Computed values

We ran HSE06 on trigonal KLiTcCl6 (P-31c) and found that its theoretical band gap is 3.3 eV.
When tetragonal RaMn2Cm2O7 (I4/mmm) is calculated with HSE06, the theoretical band gap is 0.0 eV.
When monoclinic CaSbF5 (P21/c) is calculated with HSE06, the theoretical band gap is 5.8 eV.
We ran GW (G₀W₀@r2SCAN) on orthorhombic K2YNb5O15 (Cmmm) and found that its theoretical band gap is 3.2 eV.
When orthorhombic NdNiAl4 (Cmcm) is calculated with r²SCAN (remark: 4f levels left out), the theoretical band gap is 0.0 eV.
When monoclinic SrAt3 (P21/m) is calculated with r2SCAN+rVV10, the theoretical band gap is 0.0 eV.
We ran r2SCAN+U on triclinic Y2ZnCrO6 (P-1) and found that its theoretical band gap is 0.7 eV.
When monoclinic C2H8FN4O4P (Cc) is calculated with HSE06, the theoretical band gap is 6.6 eV.